Formula & Space group & System & Theory & Atomic volume [Å^3/atom] \\
\hline
TiSiO₄ & #216 & -1.5% equibiaxial strain in (001) & LAK & 20.5 \\